{"formula": "NaBa2Ta3O9", "sg": "#164", "case": "point defect V_O× (5-fold site), simulation box of 30 atoms", "xc": "DFT (r2SCAN)", "density of electronic states g(E) within roughly 0.4 eV on either side of the Fermi level [states/eV per atom]": 0.255}
{"formula": "Pd2AuBi4", "sg": "#166", "xc": "optPBE-vdW", "density of electronic states g(E) within roughly 0.4 eV on either side of the Fermi level [states/eV per atom]": 0.432}
{"formula": "La4Pt3Au", "sg": "#25", "xc": "BEEF-vdW", "density of electronic states g(E) within roughly 0.4 eV on either side of the Fermi level [states/eV per atom]": 0.805}
{"formula": "Ca2Pd2AsP", "sg": "Cm", "xc": "DFT (LDA)", "density of electronic states g(E) within roughly 0.4 eV on either side of the Fermi level [states/eV per atom]": 0.454}
{"formula": "Ti4Pd5Zn", "sg": "P4/mmm", "case": "Au substituting for Pd (site 3 of 3), 1 in 20", "xc": "DFT (PBEsol)", "density of electronic states g(E) within roughly 0.4 eV on either side of the Fermi level [states/eV per atom]": 0.975}
{"formula": "TaNbW2", "sg": "#123", "case": "point defect Ti_Nb, substitution level 1/8", "xc": "r2SCAN+SOC", "density of electronic states g(E) within roughly 0.4 eV on either side of the Fermi level [states/eV per atom]": 0.806}
{"formula": "La3Au2Ag3", "sg": "#157", "case": "point defect Cu_Au, substitution level 1/6", "xc": "r2SCAN+SOC", "density of electronic states g(E) within roughly 0.4 eV on either side of the Fermi level [states/eV per atom]": 0.722}
{"formula": "ScRhAu2", "sg": "#123", "case": "point defect Mg_Sc, substitution level 1/8", "xc": "r2SCAN+SOC", "density of electronic states g(E) within roughly 0.4 eV on either side of the Fermi level [states/eV per atom]": 0.174}
{"formula": "Pd12CuIn3", "sg": "#123", "xc": "DFT (LDA)", "density of electronic states g(E) within roughly 0.4 eV on either side of the Fermi level [states/eV per atom]": 0.812}
{"formula": "full-Heusler MnCo2Si", "case": "point defect As_Si, substitution level 1/8", "xc": "AM05", "density of electronic states g(E) within roughly 0.4 eV on either side of the Fermi level [states/eV per atom]": 0.426, "spin polarization near E_F [%]": 42.35, "total spin moment m_s of the cell [Bohr magnetons]": 40.99, "largest local spin magnetic moment μ_spin [Bohr magnetons]": 3.001}
{"formula": "molybdenum mononitride (MoN)", "sg": "#194", "xc": "DFT (PBEsol)", "density of electronic states g(E) within roughly 0.4 eV on either side of the Fermi level [states/eV per atom]": 0.435}
{"formula": "Zr3Ta4C7", "sg": "#12", "xc": "r2SCAN+SOC", "density of electronic states g(E) within roughly 0.4 eV on either side of the Fermi level [states/eV per atom]": 0.255}